ruthenium aluminide [Pm-3m], [221] tensile deformation with full transverse and shear relaxation
functional: RPBE
remark: the same calculation in r2SCAN missed its lab check; in r2SCAN an instability sets in before the peak
ideal tensile strength σ_ideal at the first Cauchy stress maximum: 22.8 GPa

clean Mo(110) surface, surface Mo atom (bonded to 10 Mo, and to S of the adsorbate; level with the adsorbate-free surface's top heavy atom; one of 3 alike) beside reacted H2S (split into S (on Mo) and 2 × H (on Mo)), areal coverage of 0.89 per square nanometer
functional: r2SCAN ΔSCF on r2SCAN+rVV10 geometries
remark: other products may be lower
E_B(Mo 3d5/2) (E_F = 0, calibrated to one experimental line): 227.82 eV
Mo 3d5/2 BE shift from the substrate signal: -0.07 eV
Mo 3d5/2 CLS in the initial-state approximation, relative to the substrate peak: 0.03 eV
final-state contribution to the Mo 3d5/2 core-level shift relative to the substrate peak: -0.10 eV